First-principles data

Hf3NbN (Pm-3m) was studied in DFT-r2SCAN, where its shortest Hf–N distance equals 2.22 Å and its shortest Hf–Nb distance equals 3.14 Å.

ZrTaW4 (F-43m) was studied in DFT-r2SCAN, where its Vzz at the Zr nucleus equals 0.00 ×10²¹ V/m², its Vzz at the Ta nucleus equals 0.00 ×10²¹ V/m², its Vzz at the W nucleus equals -17.3 ×10²¹ V/m² and its tungsten electric field gradient (EFG) asymmetry parameter equals 0.00.

MnH2Te2 (C2/m) was studied in r2SCAN+rVV10, where its mean Bader effective charge QB of Mn equals 0.86 e, its mean Bader effective charge QB of H equals -0.01 e and its mean Bader effective charge QB of Te equals -0.42 e.

Ca3Mg2In2 (Immm) was studied in DFT-r2SCAN, where its average volume per atom equals 29.0 Å^3/atom.

Within DFT-r2SCAN, K3Cd2SbO6 (C2/m) is found to have a shortest Sb–O distance of 2.03 Å, a shortest Cd–O distance of 2.35 Å and a shortest K–O distance of 2.63 Å.

Within DFT-r2SCAN, Ti9InGa2 (P4/mmm) is found to have a mean Bader effective charge QB of Ti of 0.56 e, a mean Bader effective charge QB of In of -1.63 e and a mean Bader effective charge QB of Ga of -1.69 e.

Tl2Sr(TeO3)2 (C2/m) was studied in r2SCAN+rVV10, where its conduction-band mass along the layers equals 0.40 m_0, its n-type DOS effective mass equals 0.55 m_0, its effective density of states in the conduction band at 300 K equals 1e+19 cm⁻³, its energy separation to the next conduction band equals 1.32 eV, its effective hole mass equals 1.0 m_0 and its intralayer hole effective mass equals 1.7 m_0.

Ce3AgS6 (Cmc21) was studied in DFT-r2SCAN, where its conduction-band effective mass equals 34.00 m_0.

LaRh6GeSb3 (P-6m2) was studied in DFT-r2SCAN, where its interband ε2 at 0.5 eV equals 29, its interband ε2 at 0.75 eV equals 24, its interband ε2 at 1 eV equals 20, its interband ε2 at 1.25 eV equals 21, its interband ε2 at 1.5 eV equals 23 and its interband ε2 at 2 eV equals 23.

Ba3SrOs2O9 (P-3m1) was studied in DFT-r2SCAN, where its energy above the hull (EAH) equals 0.0 meV atom⁻¹, its energy of cohesion equals 5.65 eV/atom, its volumetric mass density equals 7.68 g/cm³ and its ΔHf (incl. SOC) equals -2.338 eV/atom.

Within DFT-r2SCAN, Ag5Zn2Sn (I4/mmm) is found to have a ΔHf of 0.07 eV/atom.

Within DFT-r2SCAN, Y5As3 (P63/mcm) is found to have a magnetic moment per atom of 0.00 μB/atom.